According to HSE06 ΔSCF on r2SCAN+rVV10 geometries, a surface Ge atom (bonded to 3 Ge, and to Al of the adsorbate; 0.3 Å below the adsorbate-free surface's top heavy atom; one of 2 alike) beside the adsorbed product of the step AlMe2* → AlMe* + Me* (earlier: AlMe3 monomer dissociates at its bond to Me) on adsorbate-free Ge(100) with buckled Ge-Ge dimers in a p(2×2) arrangement (coverage = 0.78/nm2) (remark: its lab check passed, but had no case like this; a 3p hole stands in for the 3d one; the product may have lower forms) has a core-level Ge 3d5/2 binding energy (from the vacuum level of the adsorbate-free surface, calibrated to one measured line) of 33.51 eV and a core-level Ge 3d5/2 binding-energy shift (relative to the substrate's own line) of -0.31 eV.